DFT results

Formula	Case	Functional	Remark	Result
the product complex of the gas-phase ligand exchange GeCl4 + Al(CH3)3 → GeCl3CH3 + Al(CH3)2Cl	singlet	ωB97X-D3(BJ)	-	entropy at 298 K and 1 bar relative to the separated reactants -150.0 J/(mol K); Cl-Al distance (additional bond between the two reactants) 2.54 Å; Cl-Al Mayer bond order (additional bond between the two reactants) 0.34; total Hirshfeld charge on the first reactant's atoms -0.06 e
reactant complex of the gas-phase reaction Si(CH3)3(NHSi(CH3)3) + Si(OH)(CH3)(OSiH3)2 → Si(CH3)(OSiH3)2(OSi(CH3)3) + Si(CH3)3(NH2)	singlet; second reactant: a molecular model of a silanol beside a methyl; surface modeled: a low-k organosilicate	ωB97X-D3(BJ)	-	entropy at 298 K and 1 bar relative to the separated reactants -207.9 J/(mol K); total Hirshfeld charge on the first reactant's atoms 0.09 e
the reactant complex of the gas-phase ligand exchange BBr3 + AlCl3 → BBr2Cl + AlBrCl2	singlet	ωB97X-D3(BJ)	-	entropy at 298 K and 1 bar relative to the separated reactants -145.8 J/(mol K); total Hirshfeld charge on the first reactant's atoms 0.26 e
product complex for the gas-phase ligand-exchange reaction Al(CH3)2Cl + BH3 → AlH(CH3)Cl + BH2CH3	total electron spin 0	ωB97X-D3(BJ)	-	entropy at 298 K and 1 bar relative to the separated reactants -158.4 J/(mol K); Al-B distance (additional bond between the two reactants) 2.16 Å; Al-B Mayer bond order (additional bond between the two reactants) 0.37; Al-H distance (additional bond between the two reactants) 1.73 Å; Al-H Mayer bond order (additional bond between the two reactants) 0.45; total Hirshfeld charge on the first reactant's atoms 0.13 e
reaction intermediate (WO2Cl2 + NH3 → W(NH2O)(OH)Cl2, addition, gas phase)	singlet, whose only reacting bonds are the old H-N and the new N-O	ωB97X-D3(BJ)	-	entropy at 298 K and 1 bar relative to the separated reactants -134.8 J/(mol K); total Hirshfeld charge on the first reactant's atoms -0.60 e
the reactant complex of the gas-phase abstraction MoCl4 + SiH3 → MoCl3 + SiH3Cl	quartet	ωB97X-D3(BJ)	-	entropy at 298 K and 1 bar relative to the separated reactants -148.3 J/(mol K); Mo-Si distance (additional bond between the two reactants) 2.72 Å; Mo-Si Mayer bond order (additional bond between the two reactants) 0.47; total Hirshfeld charge on the first reactant's atoms -0.08 e; net spin population on the first reactant's atoms 2.54
the reactant complex of the gas-phase reaction MoCp2 + SiH3OH → MoH(OSiH3)Cp2	triplet; second reactant: a molecular model of a lone silanol, in its smallest model; surface modeled: silica	ωB97X-D3(BJ)	-	entropy at 298 K and 1 bar relative to the separated reactants -143.4 J/(mol K); total Hirshfeld charge on the first reactant's atoms 0.09 e; net spin population on the first reactant's atoms 1.97
product complex of the gas-phase ligand exchange SiH(N(CH3)2)3 + Al(CH3)3 → Si(CH3)(N(CH3)2)3 + AlH(CH3)2	total electron spin 0	ωB97X-D3(BJ)	-	entropy at 298 K and 1 bar relative to the separated reactants -217.4 J/(mol K); N-Al distance (additional bond between the two reactants) 2.08 Å; N-Al Mayer bond order (additional bond between the two reactants) 0.45; total Hirshfeld charge on the first reactant's atoms 0.19 e
product complex of the gas-phase reaction Ru(C6H6)(chd) + Si(O)(OSiH3)3 → Ru(cyclo[CH2CHCHCHCHCH])(C6H6) + Si(OH)(OSiH3)3	doublet; second reactant: a molecular model of a non-bridging oxygen, which is an Si-O radical; surface modeled: silica; chd: 1,3-cyclohexadiene	ωB97X-D3(BJ)	-	entropy at 298 K and 1 bar relative to the separated reactants -222.5 J/(mol K); total Hirshfeld charge on the first reactant's atoms 0.25 e; net spin population on the first reactant's atoms 0.99
complex formed between Si(CH3)3(OCH3) and B(OH)(OSiH3)2 before they react in the gas phase to yield Si(CH3)3(OB(OSiH3)2) and CH3OH	singlet; second reactant: a molecular model of boron's hydroxyl; surface modeled: silica	ωB97X-D3(BJ)	-	entropy at 298 K and 1 bar relative to the separated reactants -161.9 J/(mol K); total Hirshfeld charge on the first reactant's atoms 0.11 e
product complex of the gas-phase oxygen transfer CrO2Cl2 + CO → CrOCl2 + CO2	total electron spin 0	ωB97X-D3(BJ)	spin-contaminated	entropy at 298 K and 1 bar relative to the separated reactants -112.5 J/(mol K); O-O distance (additional bond between the two reactants) 2.32 Å; O-O Mayer bond order (additional bond between the two reactants) 0.21; total Hirshfeld charge on the first reactant's atoms -0.30 e; magnitude of the net spin population on the first reactant's atoms 0.00
reactant complex of the gas-phase abstraction Ni(dmap)2 + OH → Ni(CH3N(CH3)CH2C(CH3)O)(dmap) + H2O	doublet; dmap: 1-dimethylamino-2-propoxide	ωB97X-D3(BJ)	-	entropy at 298 K and 1 bar relative to the separated reactants -147.7 J/(mol K); Ni-O distance (additional bond between the two reactants) 1.90 Å; Ni-O Mayer bond order (additional bond between the two reactants) 0.83; total Hirshfeld charge on the first reactant's atoms 0.29 e; net spin population on the first reactant's atoms 0.80
product complex for the gas-phase ligand-exchange reaction NbF5 + AlH3 → NbHF4 + AlH2F	total electron spin 0	ωB97X-D3(BJ)	-	entropy at 298 K and 1 bar relative to the separated reactants -133.7 J/(mol K); Nb-Al distance (additional bond between the two reactants) 2.96 Å; Nb-Al Mayer bond order (additional bond between the two reactants) 0.21; Nb-H distance (additional bond between the two reactants) 1.87 Å; Nb-H Mayer bond order (additional bond between the two reactants) 0.61; F-Al distance (additional bond between the two reactants) 1.76 Å
reactant complex of the gas-phase ligand exchange Ru(EtCp)(dmpd) + Al(CH3)3 → Ru(EtCp)(CH3) + Al(dmpd)(CH3)2	singlet; dmpd: 2,4-dimethylpentadienyl	ωB97X-D3(BJ)	-	entropy at 298 K and 1 bar relative to the separated reactants -199.9 J/(mol K); Ru-Al distance (additional bond between the two reactants) 2.89 Å; Ru-Al Mayer bond order (additional bond between the two reactants) 0.13; total Hirshfeld charge on the first reactant's atoms 0.37 e
the reactant complex of the gas-phase protolysis Al(CH3CH(CH3)O)(CH3)2 + HCOOH → Al(HCOO)(CH3)2 + CH3CH(CH3)OH	singlet	ωB97X-D3(BJ)	-	entropy at 298 K and 1 bar relative to the separated reactants -169.8 J/(mol K); total Hirshfeld charge on the first reactant's atoms -0.20 e
reactant-complex minimum on the gas-phase potential energy surface for the protolysis PtCl2(CO)2 + (CH3)3CNH2 → Pt((CH3)3CNH)Cl(CO)2 + HCl	total electron spin 0	ωB97X-D3(BJ)	-	entropy at 298 K and 1 bar relative to the separated reactants -162.4 J/(mol K); total Hirshfeld charge on the first reactant's atoms -0.04 e
the reactant complex of the gas-phase ligand exchange AlCl3 + AlH(CH3)2 → AlHCl2 + Al(CH3)2Cl	singlet	ωB97X-D3(BJ)	-	entropy at 298 K and 1 bar relative to the separated reactants -178.5 J/(mol K); Al-Al distance (additional bond between the two reactants) 2.76 Å; Al-Al Mayer bond order (additional bond between the two reactants) 0.15; Al-C distance (additional bond between the two reactants) 2.05 Å; Al-C Mayer bond order (additional bond between the two reactants) 0.72; total Hirshfeld charge on the first reactant's atoms -0.09 e
product complex for the gas-phase ligand-exchange reaction GaF3 + Al(CH3)3 → Ga(CH3)F2 + Al(CH3)2F	total electron spin 0	ωB97X-D3(BJ)	-	entropy at 298 K and 1 bar relative to the separated reactants -166.3 J/(mol K); F-Al distance (additional bond between the two reactants) 1.84 Å; F-Al Mayer bond order (additional bond between the two reactants) 0.58; total Hirshfeld charge on the first reactant's atoms -0.09 e
an intermediate of the gas-phase reaction HN(CH3)2 + Si(OH)(OSiH3)3 → H2O + Si(OSiH3)3(N(CH3)2)	singlet, whose only reacting bonds are the old H-N and the new Si-N; second reactant: a molecular model of a lone silanol; surface modeled: silica	ωB97X-D3(BJ)	-	entropy at 298 K and 1 bar relative to the separated reactants -221.7 J/(mol K); total Hirshfeld charge on the first reactant's atoms 0.40 e
association complex formed by Rh(CH2CHCH2)(CO)2 and Si2H6 in the gas phase before they exchange ligands to yield RhH(CO)2 and CH2CHCH2SiH2SiH3	total electron spin 0	ωB97X-D3(BJ)	-	entropy at 298 K and 1 bar relative to the separated reactants -172.7 J/(mol K); Rh-Si distance (shorter additional bond between the two reactants) 2.36 Å; Rh-Si Mayer bond order (shorter additional bond between the two reactants) 0.78; Rh-Si distance (longer additional bond between the two reactants) 2.39 Å; Rh-Si Mayer bond order (longer additional bond between the two reactants) 0.78; total Hirshfeld charge on the first reactant's atoms 0.26 e
initial complex formed between CuCl and HCl in the gas phase before the oxidative-addition step that yields CuHCl2	total electron spin 0	ωB97X-D3(BJ)	-	entropy at 298 K and 1 bar relative to the separated reactants -113.3 J/(mol K); total Hirshfeld charge on the first reactant's atoms -0.21 e
product complex of the gas-phase ligand exchange Pt(acac)2 + AlH3 → PtH(acac) + AlH2(acac)	singlet; acac: acetylacetonate	ωB97X-D3(BJ)	-	entropy at 298 K and 1 bar relative to the separated reactants -132.7 J/(mol K); Pt-Al distance (additional bond between the two reactants) 2.46 Å; Pt-Al Mayer bond order (additional bond between the two reactants) 0.62; total Hirshfeld charge on the first reactant's atoms 0.12 e
reactant complex of the gas-phase oxidative addition Ru(Me-amd)2(CO) + NH3 → RuH(Me-amd)2(NH2)(CO)	singlet; Me-amd: N,N'-dimethylacetamidinate	ωB97X-D3(BJ)	-	entropy at 298 K and 1 bar relative to the separated reactants -154.9 J/(mol K); total Hirshfeld charge on the first reactant's atoms -0.21 e
the product complex of the gas-phase ligand exchange Al(C2H5)3 + BH3 → AlH(C2H5)2 + BH2CH2CH3	singlet	ωB97X-D3(BJ)	-	entropy at 298 K and 1 bar relative to the separated reactants -152.6 J/(mol K); Al-B distance (additional bond between the two reactants) 2.20 Å; Al-B Mayer bond order (additional bond between the two reactants) 0.37; Al-H distance (additional bond between the two reactants) 1.75 Å; Al-H Mayer bond order (additional bond between the two reactants) 0.43; total Hirshfeld charge on the first reactant's atoms 0.15 e